Q: What does r2SCAN with spin-orbit coupling give for LiGa3As2Te2 [No. 115]?
A: The r2SCAN+SOC band gap is 0.91 eV.

Task: estimate the DD-RSH-CAM with spin-orbit coupling result for monoclinic HfF4.
Answer: theoretical energy by which the lowest direct gap exceeds the band gap with the DD-RSH-CAM functional 0.08 eV

Q: What does r2SCAN give for the (201) facet of Pd8Si2P [No. 12] (remark: on (201), next to Pd)?
A: The r2SCAN activation energy for dissociation of adsorbed H2O is 1.34 eV, the dissociative adsorption barrier of gas-phase H2O (r2SCAN) is 0.87 eV, the r2SCAN energy of H2O fragments coadsorbed on neighboring sites is 0.25 eV and the energy of the H2O dissociation transition state with the r2SCAN functional is 0.872 eV.

Q: What does PBEsol give for the (111) surface of TiZn2Ge [P4/mmm]?
A: The surface energy per unit area is 1.20 J/m2.

Task: estimate the HSE06 result for Zn2GeO4 [No. 62].
Answer: theoretical Eg (direct) 4.05 eV and theoretical band gap with SOC 4.05 eV
In experiments on Zn2GeO4 (R-3), the band gap is 4.9 eV (300 K) and the band gap is 4.68 eV.

Q: What does HSE06 give for alpha-ZnC2O4·2H2O?
A: The theoretical Eg is 5.06 eV.

Task: estimate the a fit to the RPA's screening (on r2SCAN's bands) result for Tl2CN2 [P-1].
Answer: inverse screening length 1.19 Å⁻¹

Q: What does PBEsol give for the Ne interstitial in Sc2GeN [No. 194]?
A: The binding energy for single-Ne insertion is -3.56 eV, the lattice volume expansion due to a single neon interstitial is 14.3 Å^3 and the change in total magnetization of the cell upon insertion of one Ne atom is 0.00 μ_B.